DFT results

Task: estimate the r²SCAN result for Ag substituting for Zn ($\mathrm{Ag_{Zn}}$) in ZnO (zinc oxide).
Answer: (+/0) donor level above the valence band -0.09 eV and (0/−) acceptor level above the valence band 0.49 eV
In the lab, ZnO (P63mc) shows a defect level above the valence band of 0.2 eV (for Ag, acceptor, photoluminescence).

Task: estimate the r2SCAN with HSE06 band edges result for O vacancy in Sr2SmSbO6 in P21/c (site 4e at 0.18 0.03 0.27, in the growth that favours it most) (remark: further charges may be stable).
Answer: formation energy (charge +2, Fermi level at VBM) -3.88 eV, formation energy (charge +1, Fermi level at VBM) -1.08 eV and formation energy (charge 0, Fermi level at VBM) 1.76 eV

Task: estimate the r²SCAN result for a (001)-oriented surface of wilkmanite (trinickel tetraselenide) in C2/m (Se termination above Ni).
Answer: electron work function 5.3 eV

Q: What does HSE give for La on Ba's site in BaCu2O2 in I41/amd (remark: further charges may be stable)?
A: The (+/0) donor level above the valence band is 2.56 eV and the (+/0) donor level below the conduction band is 0.02 eV.

Task: estimate the HSE result for a H interstitial defect ($\mathrm{H_{i}}$) in X1-yttrium orthosilicate.
Answer: (+/−) transition level above the valence band 4.21 eV and (+/−) transition level below the conduction band 2.30 eV

Q: What does r2SCAN+U give for the (110) surface of Sr2CoSi2O7 in P-421m (ending in SiO over 2 O and, on the other side, ending in Sr over 2 O)?
A: The average surface energy of the two slab faces is 1.23 J/m², the energy of the lowest unoccupied surface state below the CBM is 0.96 eV and the mean tensile surface stress averaged over in-plane directions is -0.3 N/m.

Task: estimate the r²SCAN result for $\mathrm{Ru_{i}}$ diffusion in 3C-silicon carbide in F-43m (2+ charge state).
Answer: 3D migration energy barrier E$_m$ 3.18 eV

Q: What does r2SCAN+rVV10 with HSE06 band edges give for O substituting for Cl ($\mathrm{O_{Cl}}$) in DyAl$_3$Cl$_{12}$ in P3$_1$12 (Wyckoff position 6c at (0.28, 0.13, 0.38), growth conditions giving the defect its lowest formation energy)?
A: The formation energy (charge +1, Fermi level at VBM) is 2.42 eV, the formation energy (charge 0, Fermi level at VBM) is 2.89 eV and the formation energy (charge -1, Fermi level at VBM) is 4.13 eV.

Q: What does r2SCAN with HSE06 band edges give for Br substituting for S ($\mathrm{Br_{S}}$) in tetragonal chalcocite (copper(I) sulfide) (optimal growth conditions for forming the defect)?
A: The formation energy (charge +1, Fermi level at VBM) is 0.63 eV and the formation energy (charge 0, Fermi level at VBM) is 2.34 eV.

Task: estimate the r2SCAN+rVV10 result for ZnIn$_2$SnAs$_4$(001) surface in I-42m (half a plane of In termination above 2 As).
Answer: γ$_{surf}$ 0.9 J/m²

Task: estimate the r²SCAN result for FeNb$_3$S$_6$(10-10) surface in P6$_3$22 (FeNb$_2$S$_4$ termination above Nb$_2$S$_4$).
Answer: directionally averaged tensile surface stress 0.1 N/m

Task: estimate the r2SCAN+rVV10 with HSE06 band edges result for a missing H atom ($\mathrm{v_{H}}$) in C$_6$H$_4$Ag$_2$N$_8$ in Pna2$_1$ (Wyckoff position 4a (0.15, 0.78, 0.26)).
Answer: (+/0) donor level above the valence band 0.46 eV, (+/0) donor level below the conduction band 2.39 eV, (0/−) acceptor level above the valence band 1.41 eV and (0/−) acceptor level below the conduction band 1.43 eV

Task: estimate the r2SCAN with HSE06 band edges result for vanadium substituting for Sn in stannite-type copper magnesium tin sulfide.
Answer: ZPL energy for electron capture by the +1 charge state 0.98 eV, relaxation energy E$_{rel}$ (electron capture, initial charge +1) 0.16 eV, average phonon energy for electron capture in charge state +1 41 meV, lower-bound Huang-Rhys factor for capture of an electron by the defect with charge +1 3.9, classical electron capture barrier for charge state +1 1.09 eV and vertical emission energy for radiative electron capture by the +1 state 0.83 eV

Task: estimate the HSE result for the (110) surface of Ba2ZnGe2OS6 in P-421m (ending in half a plane of Zn over 2 S, from the bulk band edges).
Answer: E$_{vac}$ − E$_{CBM}$ 3.1 eV

Q: What does r²SCAN give for Mg$_8$Pd$_2$Zn(010) surface in C2/m (Mg$_8$Pd$_2$Zn termination above Mg$_8$Pd$_2$Zn)?
A: The surface relaxation Δz of the outer Pd atoms (relative to the slab center, outward positive) is -0.28 Å and the surface relaxation Δz of the outer Zn atoms (relative to the slab center, outward positive) is -0.15 Å.

Q: What does r2SCAN+rVV10 give for Pb$_2$CdO$_2$IBr in Cm?
A: The vertical distance between the top and bottom atoms of a layer is 4.27 Å, the center-to-center distance between adjacent layers in the bulk is 6.89 Å and the closest interlayer contact distance is 3.77 Å.